DFT results

DFT-r2SCAN gives KCu₂VS₄ (Ama2) a reaction energy for loss of solid sulfur of 1.05 eV per S atom and a mass fraction released as S in the first step of 8.3 %.

r2SCAN+rVV10 predicts that YAsS₄ (P1̄) (remark: the crystal is unstable) has a reaction energy for loss of solid sulfur of -0.80 eV per S atom.

DFT-r2SCAN gives copper thiophosphate (Pmn2₁) a reaction energy for loss of solid sulfur of 0.65 eV per S atom and a mass fraction released as S in the first step of 30.5 %.

r2SCANh gives TlLaS2 (R-3m) a reaction energy for loss of solid sulfur of 1.419 eV per S atom.

DFT-r2SCAN predicts that CuZn₂GaS₄ (I4̄2m) has a reaction energy for loss of solid sulfur of 1.24 eV per S atom and a mass fraction released as S in the first step of 10.9 %.

DFT-r2SCAN predicts that TlScS₂ (P6₃/mmc) has a reaction energy for loss of solid sulfur of 1.70 eV per S atom and a mass fraction released as S in the first step of 3.4 %.

DFT-r2SCAN predicts that AgCu₂PS₄ (Pmn2₁) has a reaction energy for loss of solid sulfur of 0.51 eV per S atom and a mass fraction released as S in the first step of 12.0 %.